Computed values

monoclinic Nb8TaTi2 (space group C2/m), (001) surface, 12.3 Å film by r²SCAN+D3(BJ)-ATM => density of states within about 0.2 eV of the Fermi level 1.391 states/eV per atom
tetragonal Al3Co2Mn (space group P4/mmm) by HSE => density of states within about 0.2 eV of the Fermi level 0.311 states/eV per atom, spin polarisation near the Fermi level -0.56 %, largest spin moment on one atom 3.321 μB
tetragonal rubidium hexachlorotellurate (space group I4/m), Sb replacing Te, 1 in 4 by DD-RSH-CAM => calculated gap between filled and empty levels 2.179 eV, net spin moment of the cell 1 μB, largest spin moment on one atom 0.263 μB
monoclinic IrKSeTe (space group C2/m) by r²SCAN => volume 25.5 Å³ per atom
monoclinic IrPTe (space group P21/c), Sb replacing P, 1 in 8 by PET-OMat-S (machine-learned potential) => substitution energy 0.97 eV
tetragonal Ba2Ga3Pt4Sn (space group P-4m2), neutral vacant Pt site (site 1 of 3), 30-atom cell, from the pure elements by PET-MAD-S 1.6 (machine-learned potential) => defect formation energy 1.14 eV
orthorhombic strontium digermanide, neutral vacant Ge site (site 3 of 3), 24-atom cell, Ge-rich by vdW-DF2 (remark: doubtful: it includes the strain energy of another functional's geometry) => defect formation energy 0.66 eV
tetragonal AuLa2Ni4Sb3 (space group P-4m2), Cd replacing Au, 1 in 4 by r²SCAN+rVV10 => density of states within about 0.4 eV of the Fermi level 0.537 states/eV per atom
cubic GeO5Sr3 (space group P-43m), Bi replacing Ge, 1 in 4 by MS-B86bl => net spin moment of the cell 1 μB, largest spin moment on one atom 0.170 μB
orthorhombic AsGaInP (space group Pmm2), (010) surface, 10.2 Å film by HISS => ionization potential 5.51 eV
trigonal HfN6Ta5 (space group P-3m1), neutral native N interstitial, 48-atom cell by HSE03 => density of states within about 0.4 eV of the Fermi level 0.246 states/eV per atom
orthorhombic CdSSeZn (space group Pmn21), (100) surface, 6.1 Å film by PBEsol+D3(BJ) => ionization potential 6.00 eV
triclinic AuCs2CuSeTe (space group P1) by GGA-PBEsol (remark: doubtful: it relaxed to a cell whose proportions differ from the given one's by over 8%) => shear modulus (Hill average) 5.33 GPa, Young's modulus (Hill average) 14.23 GPa, Poisson's ratio (Hill average) 0.334, longitudinal speed of sound in a polycrystal 2.038 km/s, transverse speed of sound in a polycrystal 1.018 km/s, elastic Debye temperature 99.91 K
orthorhombic CrMgS4Sc (space group Imma), Zr replacing Sc, 1 in 4 by r²SCAN (remark: doubtful: the moment doesn't fit the electron count, so bands are partly filled on this k-mesh) => net spin moment of the cell 12.78 μB, largest spin moment on one atom 3.062 μB
monoclinic AlB2Ga2P5 (space group Cm) by r²SCAN => density 3.451 g/cm³, mean distance to the nearest neighbour 2.093 Å, lattice constant a 12.02 Å, lattice constant b 3.565 Å, lattice constant c 8.809 Å, β of the conventional cell 119.1 °
trigonal CdHg2Te6Zn3 (space group P31m) by TASK => mean electron mass 0.11 electron masses